Simulation summary

1. SrZrPt2 [P4/mmm, No. 123]: r²SCAN+SOC DOS near EF (about ±0.2 eV) 0.536 states/eV per atom, average vF 4.892 10⁵ m/s
2. PtAl, (110) surface slab, approximately 9 Å thick, with In on the outermost Al sites: optB88-vdW DOS near EF (about ±0.2 eV) 0.473 states/eV per atom